thortveitite-type Cd2As2O7 [C2/m], -3.6% uniaxial strain along [001] by HSE06@PBE => calculated VBM–CBM gap 3.4 eV
SnGe2Si3N8 [Pm, #6], at 5 GPa by HSE06@PBE => calculated VBM–CBM gap 4.2 eV
ZrSSe [P3m1, #156] by HSE06 hybrid DFT => calculated VBM–CBM gap 1.3 eV; vs experiment: ZrSSe (P-3m1): band gap = 1.46 eV (single crystal, n-type, approximate)
Mg3ZnO4 [Cmmm, #65] by HSEsol => calculated VBM–CBM gap 5.2 eV
HfSiO4 [R-3m], -1.5% biaxial strain in the (0001) plane by HSE06@PBE => calculated VBM–CBM gap 6.3 eV; vs experiment: unstrained HfSiO4 (amorphous): band gap = 6.0 eV
HgSnSeTe [Ima2, #46], on the lattice of CdSnSeTe by DFT-LDA => calculated VBM–CBM gap 0.0 eV
3R-copper indium oxide by DFT (PBEsol) => calculated VBM–CBM gap 0.4 eV
CdS (cadmium(II) sulfide) [P63/mmc, #194] by HSE06 hybrid DFT => calculated VBM–CBM gap 1.6 eV; vs experiment: CdS (wurtzite, P63mc): band gap = 2.41 eV (300 K)
Sn2CO2 [I-4m2, #119], at 1.5 GPa by rSCAN => calculated VBM–CBM gap 0.7 eV
Pb2BiTaO6 [Pmm2, #25], at 6 GPa by HSE06@PBE => calculated VBM–CBM gap 1.9 eV
LaLuAl2O6 [I-42m, #121], +3.6% uniaxial strain along [001], other dimensions held by HSE06@PBE => calculated VBM–CBM gap 5.3 eV
HfZrS4, ultrathin sheet, +3% biaxial strain in its plane by PBE0@PBE => calculated VBM–CBM gap 3.3 eV